Calculated properties

[rev-vdW-DF2] atomic I adsorbed on Si-terminated CoSi2(111): smallest bond length between I of the adsorbate and Co of the surface = 2.67 Å, smallest bond length between I of the adsorbate and Si of the surface = 2.74 Å